Simulation summary

Formula  Case  Method  Remark  Lowest-energy charge state over the entire GaN bandgap [e]
an O vacancy near the interface of HfO2 on GaN(0001)  3.9 Å into the amorphous HfO2 from interface 2, the N face, (000-1), of GaN against HfO2, at a site bonded to 4 Hf  r²SCAN  one site in one model; shallow levels aren't counted; the defect moves or rebonds away from this site; a lower structure may be missing  2